With HSE06 hybrid DFT, we obtain for BaSnS₃ [Pnma] a calculated band gap of 1.68 eV.
With r2SCAN meta-GGA, we obtain for Nb3GaC [Pm-3m] a formation energy of -0.20 eV/atom.